free-standing (011) slab of polar orthorhombic (Pca21) HfO2 with 8 cation layers, polar axis [001], O → N on the + face and O → F on the − face, 1 each per 37 Å²
functional: PBEsol on r2SCAN+rVV10 geometries
remark: not checked against measurements; rough, as the bare film leaves this phase
energy change from the bare film (per pair of charges put on the faces, taking up HF and NH3 and giving off H2O, negative if favorable): 1.701 eV